Relaxed structures from a DFT study of Ga on Al's site next to Y on Al's site in AlN (P63mc)

They can include metastable forms, forms that only their symmetry keeps from distorting, and reference structures, such as a clean host or a free molecule. Many lattices were held, and may come from another functional. Learned potentials proposed many of the starting structures, and made any amorphous part.

A supercell with the defect (78 Al, 1 Ga, 80 N and 1 Y atoms), relaxed in r2SCAN:
160
Lattice="-12.4285 0 0 6.2142 -5.3817 9.9579 -1.5536 13.4542 0" pbc="T T T"
Al -12.434 1.801 0.002
Al -9.31 1.804 0
Al -3.112 1.8 0.002
Al -7.763 4.494 0.014
Al -12.428 7.17 -0.001
Al -9.316 7.172 0.012
Al -6.217 7.178 0.013
Al -9.31 12.558 0.005
Al -6.218 12.56 0.005
Al -1.559 9.827 0.065
Ga -12.404 12.573 0.057
Al -3.141 12.573 0.065
N -7.768 -0.899 1.903
N -4.663 -0.897 1.901
N -1.576 -0.88 1.948
N -9.321 1.789 1.895
N -6.215 1.785 1.893
N -3.108 1.797 1.901
N 0 1.792 1.902
N -10.88 4.479 1.89
N -7.766 4.491 1.921
N -4.657 4.479 1.89
N -1.553 4.483 1.897
N -9.316 7.173 1.919
N -6.218 7.176 1.92
N -3.105 7.173 1.893
N 0 7.175 1.894
N -1.553 9.838 1.948
N -10.882 9.871 1.895
N -7.768 9.873 1.89
N -4.652 9.872 1.896
N -10.861 -0.887 1.997
Al -10.875 0.912 2.516
Al -7.769 0.895 2.491
Al -4.659 0.895 2.49
Al -1.557 0.909 2.51
Al -9.33 3.582 2.476
Al -6.204 3.577 2.474
Al -3.105 3.588 2.49
Al -0.002 3.587 2.491
Al -10.883 6.27 2.475
Al -7.766 6.28 2.529
Al -4.651 6.27 2.474
Al -1.552 6.276 2.485
Al -9.323 8.983 2.474
Al -6.212 8.985 2.474
Al -3.114 8.959 2.506
Al 0.007 8.961 2.508
Al -10.864 11.657 2.517
Al -7.768 11.663 2.491
Al -4.669 11.662 2.507
Al -1.564 11.655 2.487
N -9.319 -1.789 4.406
N -6.213 -1.787 4.391
N -3.106 -1.787 4.397
N -0.006 -1.796 4.394
N -7.769 0.897 4.392
N -4.652 0.891 4.387
N -1.552 0.908 4.403
N 1.545 0.903 4.405
N -9.343 3.569 4.363
N -6.191 3.565 4.361
N -3.103 3.585 4.39
N -0.002 3.589 4.392
N -4.635 6.265 4.36
N -1.551 6.274 4.379
N 1.532 6.267 4.361
N -9.325 9 4.361
N -6.208 9.002 4.361
N -3.111 8.965 4.399
N 0.006 8.967 4.402
N -7.765 6.279 4.477
Al -7.766 4.407 4.932
Al -9.383 7.214 4.934
Al -6.147 7.216 4.932
Al -7.766 -0.897 4.986
Al -4.657 -0.898 4.985
Al -1.551 -0.89 4.981
Al 1.545 -0.896 4.978
Al -9.327 1.783 4.986
Al -6.205 1.778 4.978
Al -3.107 1.794 4.985
Al -0.002 1.801 4.992
Al -4.658 4.48 4.968
Al -1.553 4.485 4.98
Al 1.553 4.484 4.973
Al -3.094 7.172 4.976
Al -0.008 7.172 4.98
Al -7.768 9.871 4.968
Al -4.652 9.88 4.983
Al -1.554 9.868 4.98
Al 1.55 9.877 4.989
N -7.766 4.203 6.783
N -5.971 7.32 6.784
N 2.877 7.315 6.786
N -6.215 -3.596 6.873
N -0.001 -3.579 6.879
N -3.065 -3.534 6.875
N 3.074 -3.54 6.882
N -7.766 -0.906 6.882
N -4.652 -0.91 6.885
N -1.544 -0.875 6.882
N 1.536 -0.896 6.881
N -6.186 1.733 6.876
N 3.083 1.735 6.882
N -3.106 1.793 6.885
N -0.002 1.804 6.889
N -4.668 4.483 6.874
N -1.553 4.481 6.883
N 1.564 4.489 6.881
N -3.055 7.181 6.868
N -0.042 7.181 6.875
Y -7.76 6.277 7.394
Al -4.584 6.294 7.449
Al -6.158 9.035 7.449
Al -6.212 -1.797 7.467
Al -3.085 -1.769 7.476
Al -0.006 -1.792 7.471
Al 3.092 -1.769 7.47
Al -7.765 0.882 7.466
Al -4.643 0.874 7.477
Al -1.55 0.908 7.476
Al 1.532 0.881 7.476
Al -6.193 3.509 7.459
Al 3.088 3.511 7.464
Al -3.107 3.584 7.471
Al 0.002 3.591 7.475
Al -1.55 6.274 7.475
Al 1.49 6.299 7.465
Al -3.097 8.973 7.461
Al -0.008 8.976 7.463
Al 3.056 9.026 7.465
N -4.657 -4.433 9.346
N -4.618 6.257 9.345
N -1.554 -4.488 9.365
N 1.554 -4.484 9.367
N 4.658 -4.484 9.37
N -6.217 -1.791 9.365
N -3.097 -1.782 9.378
N -0.005 -1.794 9.375
N 3.105 -1.788 9.369
N -4.654 0.895 9.378
N -1.551 0.902 9.378
N 1.545 0.895 9.378
N 4.661 0.896 9.366
N -6.218 3.584 9.364
N -3.106 3.581 9.372
N 0.004 3.589 9.375
N 3.107 3.578 9.367
N -1.549 6.277 9.372
N 1.549 6.284 9.369
N 4.613 6.25 9.586
Al -0.001 -3.591 9.953
Al -4.662 -0.901 9.956
Al 1.552 -0.9 9.957
Al 4.66 -0.897 9.957
Al 3.105 1.785 9.957
Al -4.662 4.478 9.955
Al -1.553 4.486 9.955
Al 1.56 4.488 9.956

A supercell with the defect (79 Al, 80 N and 1 Y atoms), relaxed in r2SCAN:
160
Lattice="-12.4285 0 0 6.2142 -5.3817 9.9579 -1.5536 13.4542 0" pbc="T T T"
Al -6.214 1.793 0.004
Al -3.104 1.791 0.007
Al -10.876 4.49 0.009
Al -7.775 4.472 0.004
Al -1.554 4.485 0.006
Al -12.429 7.176 0.001
Al -10.885 9.863 0.001
Al -1.545 9.862 0.001
Al -9.326 12.569 0.007
Al -3.101 12.569 0.008
N -6.213 6.892 1.804
N -8.002 10.006 1.806
N -4.426 10.005 1.806
N -10.878 -0.888 1.898
N -4.66 -0.908 1.9
N -7.802 -0.848 1.9
N -1.518 -0.849 1.903
N -9.34 1.795 1.901
N -6.213 1.783 1.901
N -3.099 1.78 1.907
N 0.008 1.813 1.902
N -7.793 4.425 1.901
N -4.633 4.423 1.897
N -10.877 4.493 1.908
N -1.554 4.484 1.906
N -9.312 7.18 1.902
N -3.116 7.177 1.901
N -0.001 7.172 1.905
N -10.921 9.872 1.897
N -1.509 9.87 1.896
Y -6.215 8.965 2.418
Al -10.882 0.898 2.492
Al -7.783 0.921 2.491
Al -4.659 0.892 2.489
Al -1.533 0.919 2.498
Al -9.343 3.571 2.497
Al -6.212 3.572 2.485
Al -3.09 3.564 2.499
Al 0.003 3.597 2.496
Al -7.788 6.201 2.483
Al -4.64 6.199 2.482
Al -10.874 6.28 2.494
Al -1.555 6.275 2.493
Al -9.388 8.989 2.485
Al -3.041 8.987 2.485
Al -0.001 8.964 2.498
Al -10.885 11.668 2.483
Al -7.82 11.717 2.486
Al -4.608 11.716 2.485
Al -1.544 11.663 2.484
N -9.321 -1.794 4.387
N -6.218 -1.793 4.39
N -3.104 -1.794 4.389
N 0.001 -1.797 4.386
N -7.77 0.902 4.39
N -4.661 0.893 4.387
N -1.547 0.902 4.399
N 1.549 0.898 4.396
N -9.329 3.588 4.399
N -6.213 3.585 4.386
N -3.101 3.585 4.399
N 0.001 3.592 4.398
N -7.764 6.275 4.386
N -4.665 6.274 4.386
N -1.556 6.278 4.395
N 1.557 6.28 4.395
N -9.32 8.975 4.389
N -3.108 8.973 4.389
N 0 8.968 4.395
N -6.215 8.969 4.62
Al -7.772 -0.892 4.981
Al -4.661 -0.9 4.98
Al -1.548 -0.896 4.978
Al 1.553 -0.9 4.975
Al -9.323 1.792 4.978
Al -6.214 1.791 4.978
Al -3.109 1.788 4.977
Al 0.002 1.801 4.993
Al -7.768 4.479 4.977
Al -4.661 4.479 4.978
Al -1.551 4.484 4.991
Al 1.55 4.486 4.991
Al -6.214 7.149 5.042
Al -9.314 7.179 4.977
Al -3.114 7.178 4.976
Al 0 7.177 4.977
Al -7.789 9.881 5.042
Al -4.64 9.88 5.042
Al -1.551 9.867 4.985
Al 1.551 9.869 4.983
N -6.235 -3.572 6.924
N -3.087 -3.575 6.923
N 0.002 -3.589 6.882
N 3.106 -3.589 6.88
N -7.769 -0.894 6.88
N -4.662 -0.899 6.881
N -1.552 -0.901 6.874
N 1.554 -0.906 6.872
N -6.214 1.792 6.877
N -3.112 1.787 6.869
N 0.002 1.8 6.9
N 3.111 1.789 6.869
N -7.766 4.483 6.872
N -4.662 4.483 6.872
N -1.549 4.483 6.898
N 1.549 4.484 6.898
N -6.214 7.149 6.925
N -9.313 7.18 6.875
N -3.115 7.18 6.875
N 0 7.181 6.869
Al -6.218 -1.783 7.488
Al -3.106 -1.785 7.485
Al 0 -1.795 7.47
Al 3.109 -1.796 7.469
Al -7.767 0.897 7.47
Al -4.663 0.895 7.47
Al -1.563 0.89 7.454
Al 1.564 0.887 7.454
Al -6.214 3.585 7.465
Al -3.117 3.579 7.453
Al 0 3.589 7.507
Al 3.116 3.579 7.453
Al -7.774 6.269 7.485
Al -4.655 6.27 7.485
Al -1.555 6.293 7.453
Al 1.556 6.293 7.454
Al -6.215 8.969 7.452
Al -3.1 8.97 7.486
Al 0.001 8.972 7.471
Al 3.1 8.97 7.486
N -1.577 0.877 9.341
N 1.577 0.875 9.34
N -3.131 3.576 9.34
N 3.13 3.575 9.34
N -1.558 6.309 9.34
N 1.558 6.309 9.341
N -4.664 -4.485 9.364
N -1.554 -4.478 9.377
N 1.555 -4.48 9.371
N 4.662 -4.48 9.377
N -6.214 -1.784 9.381
N -3.116 -1.791 9.376
N 0 -1.794 9.37
N 3.115 -1.801 9.366
N -4.664 0.897 9.37
N 4.663 0.895 9.371
N -6.214 3.583 9.36
N -7.773 6.274 9.38
N -4.656 6.276 9.38
N 0 3.587 9.454
Al 0.001 1.716 9.91
Al -1.617 4.523 9.912
Al 1.617 4.523 9.912
Al -6.21 -3.583 9.957
Al -3.116 -3.587 9.956
Al 1.562 -0.913 9.957
Al -3.108 1.792 9.951
Al 3.108 1.791 9.95
Al -6.216 7.179 9.956
Al 0 7.178 9.951
